*CH$_{2}$C(O)CCO + *O → *CHC(O)CCO + *OH on Ir(211)
functional: optB88-vdW//rev-vdW-DF2
remark: not checked against measurements
reaction energy (each species adsorbed separately): 0.24 eV

gaseous Mo(CO)(CNMe), name: carbonyl(methyl isocyanide)molybdenum
functional: r2SCAN-D4//ωB97X-D3(BJ)
remark: not checked against measurements; a ground state's spin is unsure
adiabatic ionization energy: 6.05 eV
vertical electron affinity: 0.77 eV
adiabatic electron affinity: 1.21 eV

pristine RuAl(110), Ga atom (bonded to 3 C, and to 2 Ru and Al of the surface) of intact adsorbed GaMe3, adsorbed at a surface density of 1.00 × 10¹⁴ per cm²
functional: r2SCAN ΔSCF on r2SCAN+rVV10 geometries
remark: its lab check passed, but had no case like this; its calibration, in a metal, may not carry over; at best metastable, as a reacted form is lower
core-level Ga 2p3/2 binding energy (from the Fermi level, calibrated to one measured line): 1116.17 eV

ordered Hf$_{0.5}$Zr$_{0.5}$O$_{2}$ in Pc, monoclinic, La$_{\mathrm{Hf}}$, polar orthorhombic phase, Hf and Zr in alternate (001) planes, charge 0, spin 1/2, about C1 symmetry, nucleus: O with 2 Hf at 2.05 to 2.13 Å and 1 Zr at 2.17 Å, 2.7 Å from the atom with the most spin
functional: r2SCAN on HSE06 geometries
remark: a lower, rearranged state exists; the defect's images may have set the spin's place
quadrupole coupling eQVzz/h of ¹⁷O: 0.84 MHz
net spin on the atom (in its Voronoi cell): 0.050 electrons

amorphous InGaZnO4 of low density (5.24 g/cm³), O atom (neighbours Zn at 1.90 Å (which has 3 O), Zn at 1.90 Å (3 O), Zn at 1.95 Å (4 O); 2.81 Å from the defect) at an O vacancy holding one H (charge +1; as H on metal; the missing O was bonded to 1 In and 2 Zn; nearest metals In at 1.9 Å, Zn at 2.2 Å, Zn at 2.3 Å, Zn at 3.3 Å and In at 4.1 Å)
functional: LAK ΔSCF on r2SCAN geometries
remark: not checked against measurements; a learned potential made the glass; includes a lasting rearrangement of the glass; without the cell's charged background, about 0.2 eV higher per unit of positive charge
core-level O 1s binding-energy shift (relative to its element's mean in the defect-free film): -0.32 eV

shorted thin-film capacitor of wurtzite-structured Al$_{0.67}$Sc$_{0.33}$N(0001) with Ti-terminated TiN(111) as top and bottom electrodes, 8 cation planes thick, ordered alloy with zigzag chains of the rarer cation, rock-salt TiN strained to fit the film, abrupt single-domain model, with 1/3 N removed for each outermost cation at its top interface, polarized toward the top interface
functional: r2SCAN+rVV10
remark: not checked against measurements; the electrode is strained by up to 5.6%
out-of-plane electric field in the film (negative if it opposes the polarization): -0.1 MV/cm

Ni(acac) adsorbed on Ni/Si-terminated NiSi(010) (axes b < a < c), acac: acetylacetonate
functional: rev-vdW-DF2
shortest bond from adsorbate Ni to surface Si: 2.21 Å
shortest bond from adsorbate Ni to surface Ni: 2.35 Å
shortest bond from adsorbate C to surface Si: 2.02 Å
shortest bond from adsorbate O to surface Si: 1.68 Å
shortest bond from adsorbate C to surface Ni: 2.16 Å
longest C-C bond length within the adsorbate: 1.53 Å

reaction [Ag(C$_{6}$H$_{5}$N$_{3}$)(H$_{2}$O)$_{3}$]⁺ ⇌ [Ag(C$_{6}$H$_{4}$N$_{3}$)(H$_{2}$O)] + 2 H$_{2}$O + H⁺ in aqueous solution, ligand, in any protonation state: benzotriazole
functional: PBE0-D3(BJ)/SMD//B3LYP-D4 with no outer waters and a literature proton hydration energy
remark: the same calculation in ωB97M-V/SMD missed its lab check; the method's mean absolute error on like measurements is 4.1 log units; a structure keeps a stray imaginary mode
pKa at 25 °C: 1.9

amorphous mixed oxide of indium, gallium and zinc in the atomic proportions 1:3:2, Ga atom (with a share of the trapped electrons; neighbours O at 1.87, 1.98 and 1.99 Å; nearest metal Ga at 2.53 Å; 1.4 Å from the defect) at an O vacancy (charge 0; the missing O was bonded to 3 Ga; nearest metals Ga at 1.4 Å, Ga at 1.6 Å, Ga at 3.3 Å, Zn at 3.3 Å and Zn at 3.3 Å)
functional: LAK on r2SCAN geometries
remark: such values missed their lab check; a learned potential made the glass
quadrupole coupling C_Q of ⁷¹Ga: -26.9 MHz
field-gradient asymmetry η: 0.45

a-HfO$_{2}$ (6.7 OH/nm²), reaction O-H* + HfCp(NMe2)3 → O-Hf(C5H5)(NMe2)2* + HNMe2 (HfCp(NMe2)3 = (cyclopentadienyl)tris(dimethylamido)hafnium) at a full inhibitor layer of trimethoxy(propyl)silane (bound by Si(nPr)(OMe)3 + H* → SiC5H13O2* + CH4O; 2.5 per nm²), in-plane cell area 1.19 nm², pressure of the gas 10 Pa
functional: transition-state theory on rev-vdW-DF2//r2SCAN+rVV10
remark: not checked against measurements; from a constrained structure, not a true saddle; one patch of a glass that a learned potential made; the final products' energy is unknown; with estimated vibrations
log10 of the net rate per site in s⁻¹, ignoring competing reactions (150 °C): -51.6
log10 of the net rate per site in s⁻¹, ignoring competing reactions (250 °C): -43.1
log10 of the net rate per site in s⁻¹, ignoring competing reactions (350 °C): -37.3

clean tungsten (110) surface, dicarbonyl(cyclopentadienyl)cobalt adsorbed, in-plane cell area 1.13 nm², pressure of the gas 10 Pa
functional: transition-state theory on rev-vdW-DF2//r2SCAN+rVV10
remark: this method missed its lab check on desorption; the adsorbed molecule has a nearly broken bond
log10 of the equilibrium fractional coverage by the intact molecule, ignoring reactions (250 °C): 0.0

a shorted capacitor of polar (Pca21) Hf0.5Zr0.5O2 (111) between Ru(0001) electrodes, 6 cation planes thick, ordered alloy, hcp Ru strained to fit the film, abrupt single-domain model, polarization counted from cubic fluorite, with Si in place of all the outermost cations at its top interface, polarized toward the top interface
functional: PBEsol on r2SCAN+rVV10 geometries
remark: not checked against measurements; the film became distorted at an interface
shift of the top interface's electron barrier from the stoichiometric interface's: 0.26 eV

AlCl3 on fluorinated wurtzite ZnO(10-10), surface F density 11.9 × 10¹⁴ cm⁻², molecularly adsorbed at 0.75 per nm²
functional: r2SCAN+rVV10
remark: the surface is metastable, as it has a lower form; at best metastable, as a reacted form is lower in r2SCAN+rVV10; a bond of the surface opens
deformation energy of the surface: 2.44 eV
deformation energy of the adsorbate: 1.16 eV
interaction energy of the deformed adsorbate and surface: -6.00 eV
nonlocal dispersion term of the adsorption energy: -0.57 eV
zero-point energy change on adsorption: 0.05 eV
highest harmonic wavenumber of the adsorbate: 792 cm-1

gaseous Al(iBu)3, name: triisobutylaluminium (TIBA)
functional: PBE0-D3(BJ)//ωB97X-D3(BJ)
vertical ionization energy: 8.43 eV
adiabatic ionization energy: 7.71 eV

the reaction SiCl2* → SiCl* + Cl* on Ni(111)
functional: rev-vdW-DF2
remark: this method missed its lab check
activation barrier from the adsorbed reactant: 0.12 eV
energy of the transition state relative to the gas-phase reactant: -2.73 eV

La- and Ta-codoped o-HfO$_{2}$ (Pca2₁), La at 6.25% and Ta at 6.25% of the cation sublattice, (001) epitaxial film, -2% biaxial strain, alloy modeled by one Hf$_{28}$La$_{2}$Ta$_{2}$O$_{64}$ SQS
functional: r2SCAN+rVV10
remark: not checked against measurements
lattice constant a: 5.150 Å
lattice constant b: 4.957 Å
lattice constant c: 5.152 Å